GFN1-xTB (tight binding) predicts that Mo3ReS8 in Pmm2 ((010)-plane biaxial strain: -1.6%) (remark: doubtful: it relaxed to a cell whose proportions differ from the given one's by over 8%) has a density of states within about 0.4 eV of the Fermi energy of 0.260 states/eV per atom, a strain energy per atom of 5.277 meV atom⁻¹ and a direction-averaged in-plane stress σ$_{ip}$ (positive for tension) of -2.955 GPa. DFT (LDA) predicts that alpha-AgF2 in Pbca (-1% uniaxial strain along [100]) has a density of states within about 0.4 eV of the Fermi energy of 0.595 states/eV per atom. DFT (LDA) gives HfRu$_2$IrO$_8$ in P2/m a density of states within about 0.4 eV of the Fermi energy of 0.546 states/eV per atom. r²SCAN+rVV10 predicts that W$_2$Sn$_2$S$_3$Se$_5$ in Pm has a density of states within about 0.4 eV of the Fermi energy of 0.349 states/eV per atom. DFT (PBEsol) gives La$_3$Ti$_2$ScO$_9$ in P4/mmm (remark: doubtful) a density of states within about 0.4 eV of the Fermi energy of 0.423 states/eV per atom. DFT (r2SCAN) gives TaMoS$_2$Se$_2$ in P3m1 a density of states within about 0.4 eV of the Fermi energy of 0.328 states/eV per atom. DFT (LDA) predicts that Mo3ReS4Te4 in Pm ((001)-plane biaxial strain: +0.8%) has a density of states within about 0.4 eV of the Fermi energy of 0.367 states/eV per atom. revPBE gives Ti$_6$AlSiC$_4$ in P$\bar{6}$m2 (at 2 GPa) a density of states within about 0.4 eV of the Fermi energy of 0.311 states/eV per atom. DFT (PBEsol) predicts that BaSr$_2$Ru$_3$O$_9$ in P4/mmm (biaxial ε$_∥$ = -0.5%, (100) plane) (remark: doubtful) has a density of states within about 0.4 eV of the Fermi energy of 0.590 states/eV per atom, a maximum local spin moment of 1.208 μB and a strain energy per atom of 1.208 meV atom⁻¹. DFT (PBE) predicts that Pd$_3$Bi$_2$Se$_2$ in C2/m (biaxial ε$_∥$ = -1%, (100) plane) has a density of states within about 0.4 eV of the Fermi energy of 0.336 states/eV per atom, a strain energy per atom of 1.086 meV atom⁻¹ and a direction-averaged in-plane stress σ$_{ip}$ (positive for tension) of -0.658 GPa. DFT (PBE) predicts that Al8O8TeSe3 in C2/m (at 5 GPa) (remark: doubtful) has a density of states within about 0.4 eV of the Fermi energy of 0.050 states/eV per atom. DFT (PBEsol) predicts that Pt$_3$CoSi$_4$ in P2$_1$/m has a density of states within about 0.4 eV of the Fermi energy of 0.251 states/eV per atom.